DFT results

| Crystal | System | Functional | Remark | Total energy relative to the ferroelectric orthorhombic (Pca2_1) film [meV per formula unit] |
|---|---|---|---|---|
| tetragonal (P42/nmc) ZrO2 with Ti on 6.25% of the cation sites | clamped to the polar phase's (001) plane at -2% biaxial strain, in its own lowest orientation, one quasi-random Zr30Ti2O64 cell | HSE06 on r2SCAN+rVV10 geometries | the same calculation in r2SCAN+rVV10 missed its lab check | 11.1 |
| Pca2₁ Hf<sub>0.5</sub>Zr<sub>0.5</sub>O<sub>2</sub> with 6.25% Ce on the cation sites | ε<sub>xx</sub> = ε<sub>yy</sub> = -2% referred to the polar phase's (111) plane, this phase's own lowest-energy orientation, one SQS realization, Hf<sub>15</sub>Zr<sub>15</sub>Ce<sub>2</sub>O<sub>64</sub> | HSE06 on r2SCAN+rVV10 geometries | not checked against measurements | -0.3 |
| Pca2₁ HfO<sub>2</sub> with 3.12% Mg on cation sites, compensated by vacancies on 1.56% of O sites | ε<sub>xx</sub> = ε<sub>yy</sub> = -1% referred to the polar phase's (001) plane, this phase's own lowest-energy orientation, one SQS realization, Hf<sub>31</sub>MgO<sub>63</sub> | DFT-PBEsol | not checked against measurements | 0.0 |
| Pca2₁ HfO<sub>2</sub> with 3.12% Ca on cation sites, compensated by vacancies on 1.56% of O sites | ε<sub>xx</sub> = ε<sub>yy</sub> = 0% referred to the polar phase's (111) plane, this phase's own lowest-energy orientation, one SQS realization, Hf<sub>31</sub>CaO<sub>63</sub> | HSE06 on r2SCAN+rVV10 geometries | not checked against measurements | 0.0 |
| Pca2₁ ZrO<sub>2</sub> with 6.25% Gd on cation sites, compensated by vacancies on 1.56% of O sites | ε<sub>xx</sub> = ε<sub>yy</sub> = +2% referred to the polar phase's (111) plane, this phase's own lowest-energy orientation, one SQS realization, Zr<sub>30</sub>Gd<sub>2</sub>O<sub>63</sub> | HSE06 on r2SCAN+rVV10 geometries | not checked against measurements | 0.0 |
| tetragonal P42/nmc ZrO<sub>2</sub> with Ba substituting 3.12% of the cation sites and charge-compensating vacancies on 1.56% of the O sites | ε<sub>xx</sub> = ε<sub>yy</sub> = +3% referred to the polar phase's (111) plane, this phase's own lowest-energy orientation, one SQS realization, Zr<sub>31</sub>BaO<sub>63</sub> | r2SCAN+rVV10 | this method missed its lab check; the tetragonal cell is distorted, and is tetragonal only on average | 8.3 |
| antipolar orthorhombic (Pbca) HfO2 with Ti on 6.25% of the cation sites | clamped to the polar phase's (111) plane at 0% biaxial strain, in its own lowest orientation, one quasi-random Hf30Ti2O64 cell | HSE06 on r2SCAN+rVV10 geometries | not checked against measurements | -10.4 |
| O-deficient, Sr-doped monoclinic HfO<sub>2</sub> (P21/c), 3.12% of cation sites holding Sr and 1.56% of O sites empty for charge neutrality | ε<sub>xx</sub> = ε<sub>yy</sub> = +2% referred to the polar phase's (111) plane, this phase's own lowest-energy orientation, one SQS realization, Hf<sub>31</sub>SrO<sub>63</sub> | HSE06 on r2SCAN+rVV10 geometries | not checked against measurements | 3.6 |
| tetragonal (P42/nmc) ZrO2 with Ce on 6.25% of the cation sites | clamped to the polar phase's (001) plane at 0% biaxial strain, in its own lowest orientation, one quasi-random Zr30Ce2O64 cell | DFT-r2SCAN | the same calculation in r2SCAN+rVV10 missed its lab check | 25.3 |
| tetragonal (P42/nmc) Hf0.5Zr0.5O2 with Sc on 6.25% of the cation sites and compensating vacancies on 1.56% of the O sites | clamped to the polar phase's (001) plane at -3% biaxial strain, in its own lowest orientation, one quasi-random Hf15Zr15Sc2O63 cell | HSE06 on r2SCAN+rVV10 geometries | the same calculation in r2SCAN+rVV10 missed its lab check | -3.1 |
| O-deficient, Sc-doped monoclinic ZrO<sub>2</sub> (P21/c), 6.25% of cation sites holding Sc and 1.56% of O sites empty for charge neutrality | ε<sub>xx</sub> = ε<sub>yy</sub> = -1% referred to the polar phase's (111) plane, this phase's own lowest-energy orientation, one SQS realization, Zr<sub>30</sub>Sc<sub>2</sub>O<sub>63</sub> | r2SCAN+rVV10 | not checked against measurements; the monoclinic phase is strongly distorted | 24.7 |
| non-polar orthorhombic (Pbcn) Hf0.5Zr0.5O2 | clamped to the polar phase's (001) plane at -3% biaxial strain, in its own lowest orientation, one quasi-random Hf16Zr16O64 cell | HSE06 on r2SCAN+rVV10 geometries | not checked against measurements | -52.7 |